DFT results

A neutral missing Mg atom ($\mathrm{V_{Mg}}$) (next to 1 In, 7 Mg and 5 Zn) in monoclinic Mg$_3$ZnIn (#12) (30-atom host supercell) was studied in r2SCAN+SOC, where its density of states within about 0.4 eV of the Fermi level equals 0.349 states/eV per atom.
A P atom occupying a Se lattice site ($\mathrm{P_{Se}}$) (next to 2 Hf and 1 V) in monoclinic Hf$_2$ZrV$_2$Se$_{10}$ (#12) (10% P doping) was studied in optB86b-vdW, where its density of states within about 0.4 eV of the Fermi level equals 0.457 states/eV per atom, its spin polarisation near the Fermi level equals 41.26 %, its net spin moment of the cell equals 1.198 μB and its largest spin moment on one atom equals 1.176 μB.
Within rMS-RPBEl, tetragonal Hf$_5$Fe$_4$Al (#123) is found to have a density of states within about 0.4 eV of the Fermi level of 0.492 states/eV per atom, a spin polarisation near the Fermi level of 37.32 % and a largest spin moment on one atom of 0.936 μB.
A neutral missing N atom ($\mathrm{V_{N}}$) in tetragonal Ca$_2$IrCuN (#123) (30-atom host supercell) was studied in SG4, where its density of states within about 0.4 eV of the Fermi level equals 0.386 states/eV per atom.
Within HSE, a neutral Se-on-V antisite in MoVSe4 (Pmma) (24-atom cell) is found to have a density of states within about 0.4 eV of the Fermi level of 0.186 states/eV per atom, a spin polarisation near the Fermi level of 7.73 % and a largest spin moment on one atom of 1.410 μB.
Within HSE, a neutral Sc-on-Ag antisite (site 2 of 3) in Sc6IrAg5 (C2/m) (36-atom cell) is found to have a density of states within about 0.4 eV of the Fermi level of 0.602 states/eV per atom.
Within HSE, a neutral missing Ti atom ($\mathrm{V_{Ti}}$) in orthorhombic TiWSi (#62) (24-atom host supercell) is found to have a density of states within about 0.4 eV of the Fermi level of 0.278 states/eV per atom.
Within GGA-PBEsol, a neutral missing In atom ($\mathrm{V_{In}}$) (11-fold site) in tetragonal LaMnIn$_5$ (#123) (28-atom host supercell) is found to have a density of states within about 0.4 eV of the Fermi level of 0.587 states/eV per atom, a spin polarisation near the Fermi level of -28.82 %, a net spin moment of the cell of 11.31 μB and a largest spin moment on one atom of 3.280 μB.
Within MS1, Ge substituting for Al in Y3AlN (Pm-3m) (1 in 7) is found to have a density of states within about 0.4 eV of the Fermi level of 0.402 states/eV per atom.
Within r²SCAN, monoclinic Fe$_2$RuIr$_8$ (#12) (remark: not the ground state) is found to have a density of states within about 0.4 eV of the Fermi level of 0.823 states/eV per atom, a spin polarisation near the Fermi level of -5.65 % and a largest spin moment on one atom of 3.011 μB.
A Sr atom occupying a Ca lattice site ($\mathrm{Sr_{Ca}}$) in tetragonal CaCrMnP$_2$ (#119) (1-in-5 replacement) was studied in GGA-PBEsol, where its density of states within about 0.4 eV of the Fermi level equals 0.679 states/eV per atom, its spin polarisation near the Fermi level equals -8.81 %, its net spin moment of the cell equals 15.11 μB and its largest spin moment on one atom equals 1.655 μB.
Within r²SCAN, a neutral missing Pd atom ($\mathrm{V_{Pd}}$) in tetragonal Rh$_2$PdSn (#139) (32-atom host supercell) is found to have a density of states within about 0.4 eV of the Fermi level of 1.016 states/eV per atom.
Within r²SCAN, a Si atom occupying an In lattice site ($\mathrm{Si_{In}}$) in hexagonal MgZr$_4$InC$_2$ (#187) (1-in-4 replacement) is found to have a density of states within about 0.4 eV of the Fermi level of 0.499 states/eV per atom.
orthorhombic ZrIrGe (#62) was studied in rev-vdW-DF2, where its density of states within about 0.4 eV of the Fermi level equals 0.562 states/eV per atom.
Within OFR2, a Hf atom occupying a Ta lattice site ($\mathrm{Hf_{Ta}}$) in orthorhombic TaPt$_2$Pd (#59) (1-in-8 replacement) is found to have a density of states within about 0.4 eV of the Fermi level of 0.467 states/eV per atom.
A neutral N interstitial defect ($\mathrm{N_{i}}$) in monoclinic ScHf$_3$Te$_8$ (#12) (24-atom host supercell) was studied in rVV10, where its density of states within about 0.4 eV of the Fermi level equals 0.395 states/eV per atom.